{"formula": "AuGeTe2", "sg": "No. 25", "xc": "r²SCAN+rVV10", "occupied Te 5s band center relative to the Fermi level [eV]": -11.75, "Te 5p electron count per atom (filled states)": 4.2, "occupied Te 5p band center relative to the Fermi level [eV]": -3.54}
{"formula": "lanthanum silver tin selenide La2AgSnSe5", "sg": "No. 36", "xc": "r²SCAN+rVV10", "average atomic basin volume of silver from Bader analysis [Å3]": 20.5, "average atomic basin volume of lanthanum from Bader analysis [Å3]": 22.0, "average atomic basin volume of tin from Bader analysis [Å3]": 20.6, "average atomic basin volume of selenium from Bader analysis [Å3]": 29.0}
{"formula": "rubidium lead protactinium oxide Rb3Pb2PaO6", "sg": "No. 164", "xc": "r²SCAN", "Pa 6d electron count per atom (filled states)": 1.8, "band center ε_6d − E_VBM of occupied Pa states [eV]": -2.55, "Pa 5f electron count per atom (filled states)": 1.5, "band center ε_5f − E_VBM of occupied Pa states [eV]": -1.58, "O 2p electron count per atom (filled states)": 4.9, "band center ε_2p − E_VBM of occupied O states [eV]": -1.63}
{"formula": "strontium nickel arsenide SrNi6As2", "sg": "No. 123", "xc": "r²SCAN", "μ_0M_s [T]": 0.18, "degree of spin polarisation at the Fermi energy [%]": -23}
{"formula": "SrAg2GeTe4", "sg": "No. 23", "xc": "HSE", "calculated band gap including spin-orbit coupling [eV]": 0.00}
{"formula": "TaV2Ir intermetallic", "sg": "No. 131", "xc": "r²SCAN", "ε2 at 0.5 eV excluding the intraband (Drude) term": 90, "ε2 at 0.75 eV excluding the intraband (Drude) term": 82, "ε2 at 1 eV excluding the intraband (Drude) term": 55, "ε2 at 1.25 eV excluding the intraband (Drude) term": 46, "ε2 at 1.5 eV excluding the intraband (Drude) term": 44, "ε2 at 2 eV excluding the intraband (Drude) term": 39}
{"formula": "magnesium iron niobium oxide MgFe2NbO6", "sg": "No. 1", "xc": "r²SCAN+U", "elastic shear modulus [GPa]": 73.1, "Young modulus [GPa]": 192, "Poisson coefficient": 0.31, "crystal density [g/cm^3]": 4.99, "bulk modulus of elasticity [GPa]": 165, "universal elastic anisotropy (AU)": 0.20}
{"formula": "sodium vanadium oxide NaVO2", "sg": "No. 12", "xc": "HSE", "calculated lowest direct bandgap [eV]": 3.03}
{"formula": "manganese aluminum carbide Mn3AlC", "sg": "No. 221", "xc": "r²SCAN", "elastic stiffness C11 [GPa]": 263, "elastic stiffness C12 [GPa]": 44.9, "elastic stiffness C44 [GPa]": 62.2}
{"formula": "monoclinic TmNbO4", "xc": "r²SCAN", "closest Nb–O contact distance [Å]": 1.86, "closest Tm–O contact distance [Å]": 2.27}
{"formula": "LaScZn2 intermetallic", "sg": "No. 123", "xc": "r²SCAN", "density of electronic states at εF [per eV per atom]": 0.80}
{"formula": "cesium silver indium chloride CsAgIn2Cl8", "sg": "No. 148", "xc": "r²SCAN+rVV10", "average electron effective mass [mₑ]": 0.51}